Simulation summary

When a neutral sulfur monovacancy in bismuth oxysulfide in Fmmm (25-atom simulation cell, with respect to the elemental phases) is calculated with r2SCAN, the formation energy is 3.12 eV.
We ran r2SCAN on a neutral zirconium monovacancy in cubic Laves phase ZrV2 (24-atom simulation cell, V-rich chemical potentials) and found that its formation energy is 3.53 eV.
When a neutral Zn-on-Te antisite in CdZnSeTe in R3m (28-atom cell, from the pure elements) is calculated with LDA (remark: doubtful: it includes the strain energy of another functional's geometry), the formation energy is 4.48 eV.
When a neutral tungsten monovacancy (site 2 of 2) in tungsten mononitride in P6_3/mmc (32-atom simulation cell, N-rich chemical potentials) is calculated with r2SCAN (remark: doubtful: it includes the strain energy of another functional's geometry), the formation energy is -2.30 eV.
When a neutral silicon monovacancy (site 5 of 5) in GeSi5N8 in Pm (28-atom simulation cell, with respect to the elemental phases) is calculated with PBEsol, the formation energy is 11.81 eV.
When a neutral hafnium monovacancy (4-fold site) in Hf3TiO8 in I-42m (24-atom simulation cell, with respect to the elemental phases) is calculated with LDA, the formation energy is 17.80 eV.
When neutral selenium on the zinc site in Li2ZnOSe in P4/mmm (40-atom simulation cell, with respect to the elemental phases) is calculated with SevenNet-0 (machine-learned potential), the formation energy is 2.53 eV.
When neutral zirconium on the titanium site (site 1 of 2) in Zr2Ti3N5 in C2/m (30-atom simulation cell, with respect to the elemental phases) is calculated with PBE (remark: doubtful: it includes the strain energy of another functional's geometry), the formation energy is 0.25 eV.
We ran PBEsol on a neutral gallium monovacancy (next to 4 N) in Ga2Al2N3As in P3m1 (32-atom simulation cell, with respect to the elemental phases) (remark: doubtful: it includes the strain energy of another functional's geometry) and found that its formation energy is 1.12 eV.
We ran r2SCAN on a neutral helium interstitial defect in Ge5C in P3m1 (24-atom simulation cell, C-rich chemical potentials) and found that its formation energy is 0.90 eV.
We ran SevenNet-l3i5 (machine-learned potential) on a neutral palladium monovacancy (site 2 of 3) in Y3Pd4 in R-3 (28-atom simulation cell, Pd-rich chemical potentials) and found that its formation energy is 1.51 eV.
When a neutral N interstitial in Zr3CN in R3c (30-atom cell, from the pure elements) is calculated with r2SCAN, the formation energy is -3.81 eV.
When a neutral oxygen interstitial defect in tetragonal CsAuCl3 perovskite (30-atom simulation cell, with respect to the elemental phases) is calculated with PBEsol, the formation energy is 1.03 eV.
When a neutral native phosphorus interstitial in Y2PCl3 in P4/mmm (24-atom simulation cell, with respect to the elemental phases) is calculated with r2SCAN, the formation energy is 2.88 eV.
When a neutral oxygen interstitial defect in willemite-II silicon nitride in I-43d (56-atom simulation cell, N-rich chemical potentials) is calculated with PBE (remark: doubtful: it includes the strain energy of another functional's geometry), the formation energy is 2.23 eV.
When neutral tin on the cadmium site in CdB4Sn in Pmmm (24-atom simulation cell, with respect to the elemental phases) is calculated with PBEsol, the formation energy is 0.18 eV.